Compound & Case & Theory & Remark & Quadrupole coupling C_Q of ¹⁷O [MHz] \\
\hline
In-Ga-Zn oxide (amorphous, 10:1:1 metal atomic ratio) & O atom (bonded to 2 In and 1 Ga; 1.93 Å from the defect) at interstitial H (charge -1; as a hydroxyl; nearest metals In at 2.5 Å, In at 2.7 Å, In at 2.8 Å, Ga at 2.8 Å and Ga at 2.9 Å) & LAK on r2SCAN geometries & such values missed their lab check; a learned potential made the glass; it may ionize in a larger cell; metals trap two of the electrons, and in HSE06 such forms are almost never as stable as charge +1 & 4.09 \\